Computed values

- thallium zinc chromium fluoride Tl3Zn2CrF9 [C2/m, No. 12]: DFT-HSE06 calculated E_g^dir 3.04 eV, calculated band gap including spin-orbit coupling 2.77 eV
- UP2O8I [C2/m, No. 12]: DFT-r2SCAN calculated E_g^dir 1.02 eV, calculated band gap including spin-orbit coupling 0.73 eV